formula; space group; system; experiment; functional; magnetic moment per atom [μB/atom]
Fe3ZnCd2; P4/mmm; -; -; LDA; 1.16
Cu2RhF6; R-3; -; -; rVV10; 0.11
cubic LaFeO3; -; -; LaFeO3 (orthorhombic perovskite, Pnma): saturation moment per atom 0.0088 μB (single crystal, in a saturating field, weak ferromagnetic moment of canted antiferromagnet, bulk); HSE06; 1.00
MnTiSb2; P-3m1; uud spin arrangement; -; r2SCAN; 0.35